DFT results

Formula & Symmetry & Case & Functional & Remark & Result \\
\hline
electron-induced heterolytic cleavage CuF(NH$_{2}$) → Cu(NH$_{2}$)⁺ + F⁻ in the gas phase & - & - & r2SCAN-D4//ωB97X-D3(BJ) & not checked against measurements; the double hybrid and the other functionals disagree & thermochemical threshold energy at 0 K 9.34 eV \\
orthorhombic Rh$_{5}$Si$_{3}$ & Pbam & - & RPBE//rev-vdW-DF2 & - & formation energy -0.73 eV/atom \\
cubic Al$_{3}$Sc & Pm$\bar{3}$m & vacancy-assisted ruthenium migration, at an Al lattice site with a paired Al vacancy, rich limits bounded by the pure elements or by spontaneously forming vacancies, no competing compounds included & RPBE on r2SCAN geometries & the same calculation in r2SCAN missed its lab check; diffusion in real samples may be far faster & activation energy of diffusion with equilibrium vacancies (Al-rich) 3.19 eV; activation energy of diffusion with equilibrium vacancies (Sc-rich) 2.61 eV \\
hydroxylated α-Al$_{2}$O$_{3}$(0001) surface with 15.3 bridging OH groups per nm² & - & Al atom (in C2H5Al; bonded to C, and to 3 O of the surface) of the adsorbed product of the step O-H* + O-AlEt2* → (O)2AlEt* + C2H6 (earlier: AlEt3 monomer binds at O-H and loses Et as C2H6), areal coverage of 0.73 per square nanometer & r2SCAN on r2SCAN+rVV10 geometries & the product may have lower forms & Bader charge of Al (ground state) 2.40 e; Bader charge of Al (with the core hole, counting its charge) 2.71 e; adsorbate's gain of Bader electrons with the core hole (which overstates the charge transfer) 0.36 \\
amorphous InGaZnO4 of low density (5.24 g/cm³) & - & O atom (bonded to 2 In and 1 Ga; 3.21 Å from the defect) at an O vacancy holding one H (charge -1; as H on metal; the missing O was bonded to 2 In and 1 Zn; nearest metals In at 1.6 Å, In at 1.8 Å, Zn at 2.2 Å, Zn at 2.6 Å and In at 3.4 Å) & DFT (r2SCAN) & such values missed their lab check; a learned potential made the glass; metals trap two of the electrons, and in HSE06 such forms are almost never as stable as charge +1 & quadrupole coupling C_Q of ¹⁷O 3.81 MHz; field-gradient asymmetry η 0.19 \\
monoclinic HfO$_{2}$ & - & tungsten replacing hafnium, charge -1, spin 3/2, about C1 symmetry, nucleus: Hf with 7 O at 2.04 to 2.24 Å, 3.15 Å from the atom with the most spin & PBEsol on HSE06 geometries & hardly checked against measurements for such a metal; the isotropic part lacks core polarization & isotropic ¹⁷⁷Hf hyperfine coupling a 9.61 MHz; axial ¹⁷⁷Hf hyperfine coupling b (A∥ = a + 2b) 0.24 MHz \\
zinc-blende GaP & F-43m & vacancy on P's site, charge +1, no free-carrier scattering & PBEsol (partly with r2SCAN force constants) + T-matrix and Boltzmann transport & the same calculation in r2SCAN missed its lab check on dopants that give free carriers; the defect's scattering is probably a little low; a lower structure may have been missed; this charge state may not be the stable one; rough, as an atom is too loosely held to be harmonic & lattice thermal conductivity at 300 K (1e17 defects/cm³) 95.4 W/(m K); lattice thermal conductivity at 300 K (1e18 defects/cm³) 85.6 W/(m K); lattice thermal conductivity at 300 K (1e19 defects/cm³) 54.3 W/(m K); lattice thermal conductivity at 300 K (1e20 defects/cm³) 19.9 W/(m K) \\
gas-phase dissociative electron attachment e⁻ + AsH(vinyl) → As(vinyl)⁻ + H & - & - & CCSD(T)//ωB97X-D3(BJ) & not checked against measurements & thermochemical threshold energy at 0 K 1.85 eV \\
reaction Ir(cod)(Cp)* + H* → Ir(cod)* + CpH* on Ir(111) & - & cod: 1,5-cyclooctadiene & harmonic transition-state theory on optB88-vdW//rev-vdW-DF2 & the same calculation in rev-vdW-DF2 missed its lab check on barriers; the path may rise further; only an estimate, as no saddle converged & log10 of the forward rate constant in s⁻¹ (200 °C, per site at unit coverages) -1.5; log10 of the forward rate constant in s⁻¹ (300 °C, per site at unit coverages) 1.0; log10 of the forward rate constant in s⁻¹ (400 °C, per site at unit coverages) 2.8; log10 of the backward rate constant in s⁻¹ (300 °C, per site at unit coverages) -18.8 \\
Re at the [1$\bar{1}$0] Σ11 (332) symmetric tilt grain boundary in bcc Mo & - & solute at the Mo site with the most free volume, 1 atom per 0.93 nm² & DFT (r2SCAN) & this method missed its lab check & segregation energy from a substitutional site in bulk Mo (negative if bound) 0.02 eV \\
3-layer stack of GaSe in AbbA CaaC AbbA stacking & - & bottom-up stacking notation, uppercase anions & optB86b-vdW & not checked against measurements & spacing between the facing atomic planes of layers 1 and 2 (from the bottom) 3.219 Å; spacing between the facing atomic planes of layers 2 and 3 (from the bottom) 3.219 Å \\
amorphous SiO$_{2}$ surface bearing 4.1 OH groups per nm² & - & reaction O-[C4H12NSi]* + WF6 → O-WF5* + [C4H12NSi]F at a full inhibitor layer of bis(dimethylamino)dimethylsilane (bound by SiMe2(NMe2)2 + H* → SiC4H12N* + C2H7N; 2.1 per nm²), A = 1.45 nm², P = 10 Pa & transition-state theory on optB88-vdW//r2SCAN+rVV10 & not checked against measurements; one patch of a glass that a learned potential made; the slab has a lower form; with estimated vibrations & log10 of the net rate per site in s⁻¹, ignoring competing reactions (250 °C) -12.7; log10 of the net rate per site in s⁻¹, ignoring competing reactions (400 °C) -10.1; log10 of the net rate per site in s⁻¹, ignoring competing reactions (550 °C) -8.5 \\
sulfur impurity at the CSL Σ9 (114)[1$\bar{1}$0] symmetric tilt boundary in fcc copper & - & solute at the Cu site with the most free volume, 1 atom per 1.08 nm² & DFT (r2SCAN) & this method missed its lab check & segregation energy from a substitutional site in bulk Cu (negative if bound) -0.18 eV \\
cubic BAs & F$\bar{4}$3m & phosphorus replacing arsenic, electrically neutral & PBEsol (partly with r2SCAN force constants) + T-matrix and Boltzmann transport & the same calculation in r2SCAN missed its lab check & threshold defect concentration (lowering the lattice thermal conductivity at 300 K by 10%) 1.2e+18 cm⁻³; threshold defect concentration (lowering the lattice thermal conductivity at 300 K by 50%) 1.4e+19 cm⁻³ \\
formation of H$_{2}$O and SiH$_{2}$F(OH) from SiH$_{3}$F and H$_{2}$O$_{2}$ in aqueous solution & - & undissociated solutes at 1 mol L⁻¹ in pure water, no explicit solvent molecules & LC-ωPBE-D3(BJ)/SMD//B3LYP-D4 & checked against only a few measurements & Gibbs energy of reaction at 25 °C -443.3 kJ/mol \\
boron-doped 4H-SiC (P6_3mc) containing 1.0×10²¹ cm⁻³ of substitutional B_C (2.08% of that sublattice) & - & ordered array of neutral impurities on quasi-cubic (k) sites, 4 nearest-neighbor Si, pure host's r2SCAN lattice, local symmetry 3m, spin-orbit coupling neglected & HSE06 on r2SCAN geometries & not checked against measurements & calculated band gap of the undoped host 3.136 eV \\
silicon (100) surface in the 2×1 reconstruction with one chlorine atom bonded to each dimer atom & - & N atom (bonded to 2 C, and to Si of the surface) of intact adsorbed imidazole, areal coverage of 0.85 per square nanometer & HSE06 ΔSCF on r2SCAN+rVV10 geometries & a bond of the surface opens & core-level N 1s binding energy (from the vacuum level of the adsorbate-free surface, calibrated to one measured line) 406.39 eV \\
gas-phase fragmentation of the Si$_{2}$H$_{5}$⁻ anion to SiH$_{2}$⁻ and neutral SiH$_{3}$ & - & - & ωB97M-V//ωB97X-D3(BJ) & not checked against measurements & dissociation energy at 0 K 3.22 eV \\
perovskite-phase SrTiO$_{3}$ with Ba occupying 2 of the Sr sites in 8 formula units & - & one quasi-random cell, stress-free, space group Cm, pseudocubic axes a ≤ b ≤ c, single domain at 0 K and fixed strain & r2SCAN+rVV10 with PBEsol's Born charges and ε∞ & this method missed its lab check; a very soft mode makes the permittivity uncertain along one axis; the cell is polar, so this may be a frozen ferroelectric's response; omits the quantum motion that keeps real SrTiO3 non-polar & mean static permittivity 366; static permittivity along a 790; static permittivity along b 155; static permittivity along c 155 \\
anosovite-type Ta$_{3}$N$_{5}$ & - & phosphorus replacing nitrogen, Wyckoff position 8f, coordinated by 4 Ta at 2.12 Å on average & DD-RSH-CAM & this charge state isn't settled & distance from the P atom to its nearest neighbour, N (charge +6) 1.62 Å; displacement of the P atom from the lattice site (charge +6) 2.03 Å; distance from the P atom to its nearest neighbour, N (charge +4) 1.70 Å; displacement of the P atom from the lattice site (charge +4) 2.04 Å; distance from the P atom to its nearest neighbour, Ta (charge 0) 2.31 Å; displacement of the P atom from the lattice site (charge 0) 0.49 Å \\
unimolecular decomposition of HfCl$_{3}$(NSi$_{2}$H$_{6}$)(g) to HfCl$_{2}$(NSi$_{2}$H$_{6}$)(g) and Cl(g) & - & - & ωB97M-V//ωB97X-D3(BJ) & not checked against measurements & bond dissociation energy at 0 K 5.30 eV \\
SiF$_{2}$ on the silicon-terminated PtSi(011) surface, Miller index referred to axes b < a < c & - & - & detailed balance with unit sticking on optB88-vdW//rev-vdW-DF2 & the same calculation in rev-vdW-DF2 missed its lab check on binding energies & log10 of the desorption rate constant in s⁻¹ (200 °C) -2.3; log10 of the desorption rate constant in s⁻¹ (300 °C) 1.0; log10 of the desorption rate constant in s⁻¹ (400 °C) 3.3 \\
2H-WS$_{2}$ & P6$_{3}$/mmc & beryllium replacing tungsten & r2SCAN+rVV10 & - & Bader charge of the Be atom (defect charge 0) 1.67 e; Bader charge of the Be atom (defect charge -1) 1.67 e; Bader charge of the Be atom (defect charge -2) 1.65 e \\
gas-phase reaction SeEt2 → SeEt + Et & - & - & ωB97M(2)//PBE0-D3(BJ) & - & bond dissociation enthalpy at 298 K 273.2 kJ/mol \\